Simulation summary

Sr$_{2}$Pt$_{4}$ZnSn$_{3}$ in P$\bar{4}$m2 by r2SCAN => absorptive part of the interband relative permittivity at 3 eV 7.6, absorptive part of the interband relative permittivity at 5 eV 5.5
TiTa in P4/nmm by r2SCAN => absorptive part of the interband relative permittivity at 0.5 eV 99, absorptive part of the interband relative permittivity at 0.75 eV 59, absorptive part of the interband relative permittivity at 1 eV 44, absorptive part of the interband relative permittivity at 1.25 eV 28, absorptive part of the interband relative permittivity at 1.5 eV 19, absorptive part of the interband relative permittivity at 2 eV 9.9
ScMg$_{2}$Pt$_{2}$ in Pmmn by r2SCAN => absorptive part of the interband relative permittivity at 0.5 eV 100, absorptive part of the interband relative permittivity at 0.75 eV 59, absorptive part of the interband relative permittivity at 1 eV 28, absorptive part of the interband relative permittivity at 1.25 eV 24, absorptive part of the interband relative permittivity at 1.5 eV 21, absorptive part of the interband relative permittivity at 2 eV 13
Ca$_{2}$IrCu in P4/mmm by r2SCAN => absorptive part of the interband relative permittivity at 3 eV 5.3, absorptive part of the interband relative permittivity at 5 eV 5.3
Sc$_{2}$RhZn$_{16}$ in R3m by r2SCAN => absorptive part of the interband relative permittivity at 0.5 eV 131, absorptive part of the interband relative permittivity at 0.75 eV 74, absorptive part of the interband relative permittivity at 1 eV 47, absorptive part of the interband relative permittivity at 1.25 eV 31, absorptive part of the interband relative permittivity at 1.5 eV 22, absorptive part of the interband relative permittivity at 2 eV 20
Pd4Cu4Zn in I4/mmm by r2SCAN => absorptive part of the interband relative permittivity at 3 eV 10, absorptive part of the interband relative permittivity at 5 eV 5.5
ScCu$_{8}$Ga$_{3}$ in P3m1 by r2SCAN => absorptive part of the interband relative permittivity at 3 eV 9.8, absorptive part of the interband relative permittivity at 5 eV 7.3
Mg$_{6}$AuAl$_{2}$ in P$\bar{6}$2m by r2SCAN => absorptive part of the interband relative permittivity at 3 eV 7.2, absorptive part of the interband relative permittivity at 5 eV 1.5